Computed values

- diamond cubic Si: GW (G₀W₀@PBE) calculated minimum vertical band gap 3.201 eV [lab value: smallest direct gap 3.35 eV (diamond, 0 K, at zone centre)]
- Ca1 Hf1 O6 Sr1 Zr1 in F-43m: GGA-PBEsol ΔHf -3.4 eV/atom
- β-Si3N4 in P63/m, +2% biaxial strain in the (10-10) plane: SevenNet-0+D3(BJ) (machine-learned potential) strain-induced change in total energy 11.40 meV atom⁻¹, average in-plane stress (σxx + σyy)/2 (tensile > 0) 8.532 GPa
- Al3 C1 Ni9 in P4/mmm, under an applied pressure of 9 GPa: AM05 calculated VBM–CBM gap 0.0 eV
- Li2AgCl3 in Immm, +0.8% biaxial strain in the (100) plane: GGA-PBEsol (remark: without LO-TO splitting) highest optical phonon frequency at Γ 279 1/cm
- zinc-blende AlSb, +2% equibiaxial strain in (111): GW (G₀W₀@PBE) calculated minimum vertical band gap 1.784 eV [lab value: unstrained AlSb (zincblende, F-43m): smallest direct gap 2.4 eV]
- As1 Cl1 O4 Y4 in P2/m, under uniaxial strain of +0.5% in the [010] direction: MACE-MPA-0+D3(BJ) (machine-learned potential) strain-induced change in total energy 0.152 meV atom⁻¹, uniaxial stress σ (positive in tension) 0.569 GPa
- Ga1 In2 N3 in Cmcm: HSE calculated minimum vertical band gap 1.225 eV
- cubic SrTiO3 in Pm-3m, -2% biaxial strain in the (111) plane: GGA-PBEsol unit-cell edge length a 3.862 Å, theoretical density 5.293 g/cm³, average nearest-neighbor distance 2.085 Å, shortest Sr nearest-neighbour distance 2.700 Å, d_max from Sr to its first coordination shell 2.762 Å, perpendicular strain ε⊥ along the (111) normal 1.368 % [lab value: unstrained SrTiO3 (cubic perovskite, Pm-3m): a = 3.904 Å; unstrained SrTiO3 (tausonite, cubic perovskite, Pm-3m): density 5.12 g/cm³]
- matlockite-type BiOCl, under an applied pressure of 2 GPa: PBE+D3(BJ) (remark: without LO-TO splitting) highest optical phonon frequency at Γ 470 1/cm
- gamma-TiH in P42/mmc, -1.5% biaxial strain in the (001) plane: GGA-PBE average DOS within approximately ±0.2 eV of the Fermi level 0.590 states/eV per atom, ⟨vF⟩ 2.461 10⁵ m/s, strain-induced change in total energy 2.966 meV atom⁻¹, average in-plane stress (σxx + σyy)/2 (tensile > 0) -3.050 GPa
- O8 Si1 Sn1 Zn4 in I-4, -1.5% equibiaxial strain in (110): rigid-ion Morse (force field) cell volume per atom 12 Å³/atom
- Mn2Fe2CoNi3 in P4mm: GGA-PBEsol (remark: doubtful) magnetic moment per atom 1.0 μB/atom
- Mo1 O8 V3 in C2/m, (001) biaxial strain, ε∥ = +1.5%, ε⊥ = 0: HSE largest local spin magnetic moment μ_spin 1.426 μ_B
- Mo1 S2 Se2 Ta1 in P3m1, +1.5% equibiaxial strain in (0001): PBE+D3(BJ) perpendicular strain ε⊥ along the (0001) normal -0.424 %
- Al1 Ga5 N6 in P31m: LDA hole effective mass (harmonic mean over directions) 0.446 m_0